Calculated properties

r2SCAN+rVV10 predicts that the reaction O-H* + Hf(MeCp)2Me(OMe) → O-Hf(MeCp)2Me* + MeOH (Hf(MeCp)2Me(OMe) = methoxo(methyl)bis(methylcyclopentadienyl)hafnium) at a full inhibitor layer of trimethoxy(propyl)silane (bound by Si(nPr)(OMe)3 + H* → SiC5H13O2* + CH4O; 2.8 per nm²) on a-SiO2 (4.1 OH/nm²) (1.45 nm² cell) (remark: not checked against measurements; from a constrained structure, not a true saddle; one patch of a glass that a learned potential made; the slab has a lower form) has a transition-state energy (relative to the separated reactants) of 3.44 eV, an activation barrier (from the adsorbed state) of 4.14 eV and a shift of the transition-state energy by the inhibitor (inhibited less uninhibited surface, each at its best site) of 4.25 eV.